Experiment gives Sb2S3 (Pnma) a band gap of 1.7 eV (0 K). Sb₂S₃ (Pnma, no. 62) was studied in PBE0, where its theoretical band-gap energy equals 2.47 eV.

In experiments on ZrO2 (cubic, Fm-3m), the bulk modulus is 239 GPa (film, nanostructure, nanocrystalline, 5-10 nm grains, stabilizer-free, derived from indentation, nanoindentation). fluorite ZrO₂ was studied in r2SCAN, where its bulk modulus B equals 257 GPa.

Nb2CN (R-3m) (+3.6% biaxial strain in the (0001) plane, other dimensions held) was studied in LDA, where its DOS within ~0.2 eV of EF equals 0.476 states/eV per atom, its strain energy equals 59.79 meV atom⁻¹ and its mean biaxial stress (tension positive) equals 23.50 GPa.

Within PBEsol, NiCoB₂ (Amm2, no. 38) (biaxial ε∥ = -1.5%, (001) plane) is found to have a cell parameter a of 2.929 angstrom, a b-axis lattice constant of 2.831 angstrom, a c-axis length of 7.298 angstrom, a density of 7.642 g/cm^3, an average nearest-neighbor distance ⟨dNN⟩ of 1.936 angstrom and a minimum distance from B to its nearest neighbors of 1.797 angstrom.

Within PBEsol, TlCr₂ (I4/mmm, no. 139) is found to have a volume of 14.6 Å3/atom.

PdSe₂O₅ (C2/c, no. 15) (biaxial ε∥ = -1%, (010) plane) was studied in rev-vdW-DF2, where its strain energy equals 0.703 meV atom⁻¹ and its mean biaxial stress (tension positive) equals -0.508 GPa.

Within HSE06@PBE, ordered W₀.₅Mo₀.₅O₃ (P4cc, no. 103) (at p = 7.5 GPa) is found to have a theoretical direct band gap of 2.591 eV.

FeO (I4̄m2, no. 119) (at p = 6 GPa) was studied in revPBE, where its magnetization M equals 0.00 μ_B/atom.

Al₂NiRu (P4/mmm, no. 123) was studied in r2SCAN, where its elastic stiffness coefficient c13 equals 121.7 GPa, its elastic stiffness coefficient c33 equals 352.5 GPa and its elastic stiffness coefficient c44 equals 119.6 GPa.

Within PET-OMat-S (machine-learned potential), KYSi2O6 (P4/mmm) (at 4 GPa) is found to have an elastic stiffness coefficient c44 of 212.3 GPa.

Within MACE-MPA-0 (machine-learned potential), Bi₂Sb (C2/m, no. 12) (ε_[001] = +2%, uniaxial) is found to have a strain energy of 0.305 meV atom⁻¹ and a uniaxial stress σ (positive in tension) of 0.132 GPa.

Within r2SCAN, ordered Ba₀.₅Sr₀.₅ZrO₃ (Pmm2, no. 25) (biaxial ε∥ = -0.75%, (001) plane) is found to have an electron effective mass m* of 0.54 m0.